Task: estimate the DFT (LDA) result for tetragonal ordered Zn0.5Cd0.5O (space group P-4m2, #115) (remark: doubtful: it includes the strain energy of another functional's geometry).
Answer: alloy formation enthalpy from the F-43m parent compounds CdO and ZnO 20.14 meV atom⁻¹